First-principles data

When Ag1 Mn2 O4 (space group Imma, no. 74) is calculated with r2SCAN+U, the largest atomic moment is 3.52 μB, the magnetisation is 1.01 T and the lead of parallel spins over the best other order is 8.5 meV per magnetic atom.